Simulation summary

At the GGA-PBEsol level, the (100) face of YTiGe (yttrium titanium germanide) in No. 139 (4.0 Å slab) shows a surface energy γ of 1.6 J/m².
At the r²SCAN level, the (10-10) face of IrAl6Si2 (iridium aluminum silicide) in No. 189 (5.8 Å slab) shows a density of states within about 0.2 eV of the Fermi energy of 0.276 states/eV per atom.
According to HSE06+BSE, an ultrathin sheet of ZrSHBr in No. 160 (layer count 2) has an Eb (lowest direct exciton) of 0.411 eV.
At the GGA-PBEsol level, CaPt4Ag in F-43m (remark: doubtful) shows a density of states within about 0.4 eV of the Fermi energy of 0.526 states/eV per atom.
At the HSE level, the (110) face of Ca-La-Zn compound Ca2LaZn3 in No. 123 (10.2 Å slab) shows a density of states within about 0.2 eV of the Fermi energy of 0.701 states/eV per atom.
According to r²SCAN, Ge substituting for Ga (site 4 of 6) in Ga3P2As in P3m1 (1 in 18) has a substitution energy E_sub of 1.8 eV.
According to MS0, the (100) face of MgCa2AsSb in No. 36 (4.4 Å slab) (remark: doubtful: it includes the strain energy of another functional's geometry) has a surface energy γ of 0.7 J/m².
According to GGA-PBEsol, a neutral Ca interstitial in Sr2CaAu4Ga3 in P-4m2 (30-atom cell) has a density of states within about 0.4 eV of the Fermi energy of 0.474 states/eV per atom.
According to optB88-vdW, the (10-10) face of Pd6Ge2Sb in No. 189 (12.3 Å slab) has a WF of 4.5 eV.
According to HSE, the (100) face of LaAuO3 (lanthanum gold oxide) in No. 11 (3.8 Å slab) has a surface energy γ of 0.5 J/m².
According to r2SCAN+rVV10, La3CoAl3Si2 (lanthanum cobalt aluminum silicide) in No. 189 has a cell volume per atom of 21 Å³/atom.
According to r²SCAN, Ir substituting for Zn in chalcopyrite ZnGeP2 in I-42d (1 in 8) (remark: doubtful) has a substitution energy E_sub of 1.0 eV.